First-principles data

1. orthorhombic C₃Si₂W (Imm2, no. 44), under uniaxial strain of +1.5% in the [001] direction: WC density of states within about 0.2 eV of the Fermi level 0.437 states/eV per atom